## LaF3 (P6_3/mmc, No. 194), -2% uniaxial strain parallel to [0001]
DFT-PBEsol results
median ħω of optical transitions: 11.39 eV
total energy per atom referenced to zero strain: 4.473 meV per atom
uniaxial normal stress (compression negative): -4.991 GPa